DFT results

When an In atom (neighbours O at 2.05, 2.13, 2.14 and 2.34 Å; H at 1.77 Å; nearest metal Ga at 3.16 Å; 1.77 Å from the defect) at an O vacancy holding two H (charge 0; as two H on metals; the missing O was bonded to 3 In; nearest metals In at 2.0 Å, In at 2.2 Å, In at 2.3 Å, Ga at 3.0 Å and Zn at 3.1 Å) in amorphous In-Ga-Zn-O (In:Ga:Zn = 4:2:3) is calculated with LAK ΔSCF on r2SCAN geometries (remark: not checked against measurements; a learned potential made the glass), the In 3d core-level binding energy shift relative to the In average in the defect-free film is 0.08 eV.

We ran DFT-HSE06 on a Si atom (bonded to 2 O at 1.60 to 1.61 Å and 2 N at 1.69 to 1.73 Å; 0.8 Å into the amorphous SiO2 from the interface) in a stack of nitrided SiO2 on Si0.75Ge0.25(110) strained to Si (remark: one small model of the interface) and found that its q_Si (IAO, ground state) is 1.67 e.

When a perfect crystal of bcc Mo (pulled normal to (112) at 0 K with the lateral lattice held and no shear, in its smallest cell, which allows no slip, tension positive) is calculated with DFT-PBEsol, the normal stress σ at a strain of 34.5% is 45.5 GPa, the normal stress σ at a strain of 35.25% is 45.5 GPa, the normal stress σ at a strain of 36% is 45.4 GPa, the normal stress σ at a strain of 39% is 45.2 GPa and the normal stress σ at a strain of 42% is 44.7 GPa.

When Nb adatom on pristine freestanding monolayer h-BN is calculated with r2SCAN+rVV10 (remark: not checked against measurements; assumes that the spin changes freely), the cross-layer diffusion barrier starting at the landing site is 4.97 eV.

We ran LC-ωPBE-D3(BJ)/SMD//B3LYP-D4 on the aqueous cleavage of the Si-O bond of Si(OH)2-O in the ring Si(OH)2O(SiH2O)2 (a cluster model of strained SiO2) by F⁻ (3 further explicit waters, etchant at 1 mol/L, associative path) (remark: this method missed its lab check) and found that its maximum Gibbs energy rise from the reactants or any minimum to a later transition state at 25 °C is 54.7 kJ mol⁻¹ and its log10 of the Eyring rate constant per bond (s⁻¹) at 25 °C and 1 M etchant is 3.2.

We ran transition-state theory on optB88-vdW//r2SCAN+rVV10 on the reaction [C2H3O2]* + Ru(cymene)(chd) → [C2H3O2]Ru(cymene)* + chd (Ru(cymene)(chd) = (1,3-cyclohexadiene)(p-cymene)ruthenium) at a full inhibitor layer of acetic acid (bound by AcOH + OH* → C2H3O2* + H2O; 0.7 per nm²) on methylated amorphous SiO2 (a model of SiOCH), with 2.8 Si-CH3 and 1.4 OH per nm² (1.45 nm² cell, gas at 10 Pa) (remark: not checked against measurements; from a constrained structure, not a true saddle; one patch of a glass that a learned potential made; the constraint may raise the top; the slab may have a lower form; the true top may be higher; with estimated vibrations) and found that its log k (base 10, k in s⁻¹) for the surface reaction from the adsorbed state at 250 °C is -17.7.

We ran DFT-r2SCAN on an extra Ti atom in amorphous TaC (relaxed from the largest voids, mean over sites) (remark: a learned potential made the glass) and found that its Ti Bader charge in the transition state for the lowest-barrier migration hop is 1.44 e, its Ti Bader volume in the transition state for the lowest-barrier migration hop is 9.5 Å3, its Ti magmom at the transition state of the easiest hop is 0.0 μ_B and its first-neighbor distance of Ti at the saddle of the hop with the lowest activation energy is 2.06 Å.

When Pt(111) with one Pt atom 4.6 Å below the surface replaced by Al is calculated with BEEF-vdW on rescaled rev-vdW-DF2 geometries (remark: the same calculation in rev-vdW-DF2 missed its lab check on pure metals), the Al-for-Pt substitution energy vs. solid aluminum and platinum is -2.79 eV.

When the reaction NiCp2 → Ni(C5H5)* + C5H5* (NiCp2 = bis(cyclopentadienyl)nickel) on clean (0001) facet of Ru (1.01 nm² cell) is calculated with rev-vdW-DF2//r2SCAN+rVV10 (remark: r2SCAN+rVV10 missed its lab check on barriers; a higher saddle may lie on the way; crowded by its periodic images; the adsorbed molecule has a nearly broken bond), the activation barrier from the adsorbed state is 0.32 eV.

We ran ωB97X-D3(BJ) on gaseous In(allyl) (name: (allyl)indium) (remark: a structure keeps a stray imaginary mode) and found that its shortest center-to-ligand In-C distance is 2.538 Å and its maximum In–C distance (central atom to ligand) is 2.545 Å.

When SiH3(NiPr2) on 4H-SiC(0001) terminated by one OH group per surface Si atom (coverage 1.02 per nm², intact) is calculated with r2SCAN+rVV10 (remark: not checked against measurements; an idealized termination), the E_ads (negative for stable adsorption) is -0.55 eV.

When gaseous Sn(NCO)4 (name: tetrakis(isocyanato)tin) is calculated with binary-encounter-Bethe (BEB) theory on Hartree-Fock orbitals with an ωB97M-V threshold (remark: not checked against measurements), the total cross section for ionization by electron impact at 12 eV is 0.0584 Å², the total cross section for ionization by electron impact at 15 eV is 0.987 Å², the total cross section for ionization by electron impact at 20 eV is 3.44 Å², the total cross section for ionization by electron impact at 30 eV is 9.14 Å², the total cross section for ionization by electron impact at 50 eV is 15.0 Å² and the total cross section for ionization by electron impact at 70 eV is 17.1 Å².

When initially clean RuAl(110) after adsorption of 4.0 N atoms per nm² (1.00 nm² cell) is calculated with r2SCAN+rVV10 (remark: r2SCAN+rVV10's magnetism here may be an artefact), the Q_Bader (mean, before modification) of surface Al that ends up bonded to 1 added N is 1.72 e, the final-state mean Bader charge of surface aluminum bonded to 1 added N is 2.06 e, the initial mean bond distance to back-bonded Ru neighbors, intact bonds, for surface Al that takes up 1 added N is 2.574 Å and the mean d(Al–Ru) of intact back bonds, post-modification, surface Al with 1 added N is 2.584 Å.

We ran r2SCAN+rVV10 on a pseudomorphic Ni film on Al(110) (remark: this method missed its lab check on wetting; two layers have merged into one denser, buckled layer; includes a change of the substrate itself; a form with a torn or sheared substrate is lower) and found that its ΔE per atom for adding monolayer 3 from unstrained bulk metal is -0.27 eV and its energy to add 3 monolayers together from the unstrained bulk metal, per cell with one atom in each is 0.19 eV.

We ran ωB97M(2)//PBE0-D3(BJ) on the gas-phase reaction BH2(OMe) → BH(OMe) + H (remark: not checked against measurements) and found that its DH_298 (bond dissociation enthalpy) is 437.0 kJ mol⁻¹.

We ran a collision-limit estimate on CCSD(T)//PBE0-D3(BJ) on the gas-phase reaction ZnMe → Zn + Me (remark: not checked against measurements) and found that its log10 k_∞ (s⁻¹), upper bound, 200 °C is 7.8, its log10 k_∞ (s⁻¹), upper bound, 300 °C is 9.1 and its log10 k_∞ (s⁻¹), upper bound, 400 °C is 10.1.

When TiO2 (anatase, 8 f.u.) with Ti partially replaced by 1 Be and 1 W (lowest arrangement found, stress-free, space group P1, the ideal anatase cell's axes a ≤ b) is calculated with r2SCAN+rVV10 (remark: this method missed its lab check; the cell is polar, so this may be a frozen ferroelectric's response), the soft-mode frequency along the a axis is 223 cm⁻¹, the soft phonon frequency for polarization along b is 231 cm⁻¹, the frequency of the soft mode polarized along c is 345 cm⁻¹, the soft-mode fraction of the ionic dielectric constant along a is 0.15, the fraction of the b-axis ionic permittivity due to the soft mode is 0.14 and the soft-mode fraction of the ionic dielectric tensor component ε_ion,cc is 0.28.

We ran DFT-PBEsol on Co at the Σ27 (115)[1-10] symmetric tilt grain boundary in fcc Cu (1.0 solute atoms per nm²) (remark: the same calculation in r2SCAN missed its lab check; may depend on the cell's size; the solute's site lies off the boundary plane) and found that its impurity segregation energy at its preferred segregation site, relative to its preferred site in bulk copper (negative if bound) is 0.10 eV.

We ran r2SCAN on r2SCAN+rVV10 geometries on a freestanding HfO2 membrane with (010) faces and 4 cation layers, derived from the antipolar orthorhombic Pbca polymorph (indexed on a 10.0 × 5.2 × 5.0 Å cell, bare) (remark: not checked against measurements; it may have no barrier to the lower form; only metastable) and found that its surface energy γ (mean of both faces) is 1.91 J/m^2, its ΔE vs. bulk monoclinic (P21/c) is 794.5 meV per cation and its absolute vacuum-level difference between the two surfaces is 0.00 eV.

We ran r2SCAN+rVV10 on the etch step NF3(g) → F (on 1 Ir) + NF2 (on 1 Ir) (NF3 breaking its N-F bond) on bare Ir(111) (1.02 nm² cell) and found that its fluorine-nitrogen distance in the transition-state geometry, for the bond that breaks is 1.62 Å and its lower limit of the imaginary vibrational frequency at the transition state is 241 cm⁻¹.

When the Zr vacancy on Si-terminated C49 ZrSi2(130) (ideal cut, lowest-energy termination) is calculated with PBEsol + transition-state theory with r2SCAN vibrations (remark: the same calculation in r2SCAN missed its lab check on pure metals' adatoms; its lowest form is Si vacancy plus Zr vacancy plus Si adatom; a lower path may exist; a lower form of the defect may exist; this ideal face wouldn't be stable in equilibrium), the log10 of the defect diffusivity along [001] in cm²/s at 300 °C is -24.1, the log10 [δ_sD_s (cm³/s)] along [001], 100 °C, stoichiometric compound is -50.3, the log10 [δ_sD_s (cm³/s)] along [001], 300 °C, stoichiometric compound is -36.0 and the log10 [δ_sD_s (cm³/s)] along [001], 400 °C, stoichiometric compound is -32.1.

When an O atom (bonded to 2 In and 2 Zn; 2.86 Å from the defect) at an O vacancy (charge 0; the missing O was bonded to 3 In and 1 Zn; nearest metals Zn at 1.7 Å, In at 1.8 Å, In at 2.6 Å, In at 3.1 Å and In at 3.3 Å) in a-InGaZnO4 obtained at a quenching rate of 3 K ps⁻¹ is calculated with DFT-r2SCAN (remark: such values missed their lab check; a learned potential made the glass), the nuclear quadrupole coupling constant C_Q of ¹⁷O is 2.66 MHz and the quadrupolar asymmetry parameter η_Q is 0.75.

We ran rev-vdW-DF2//r2SCAN+rVV10 on the etch step (*N)2(*NH)SiF + HF(g) → (*N)2SiF2 + *NH2 (HF breaking the Si-N back bond (to *NH), with a neighbouring group of the surface as the proton's relay) on amorphous Si3N4 slab bearing 4.3 NH2 and 4.3 NH per square nanometer of surface (at the Si that starts bonded to F at 1.61, N at 1.70, N at 1.78 and N at 1.82 Å, whose 1.70 Å bond breaks, 1.16 nm² cell) (remark: not checked against measurements; one patch of a glass that a learned potential made; one site of one small amorphous model; other bonds change too; the surface is metastable, as it has a lower form) and found that its reaction energy from separated reactants to product at the most favorable site found is 1.08 eV.

We ran DFT-r2SCAN on an In atom (bonded to 5 O; 3.84 Å from the defect) at an O vacancy (charge +2; the missing O was bonded to 3 Ga; nearest metals Ga at 1.7 Å, Ga at 1.9 Å, Zn at 3.1 Å, Zn at 3.3 Å and Ga at 3.4 Å) in amorphous In-Ga-Zn oxide (In:Ga:Zn = 1:3:2) (remark: such values missed their lab check, which had only other elements; a learned potential made the glass; includes a lasting rearrangement of the glass) and found that its nuclear quadrupole interaction constant C_Q(¹¹⁵In) is -244 MHz and its quadrupolar asymmetry parameter η_Q is 0.48.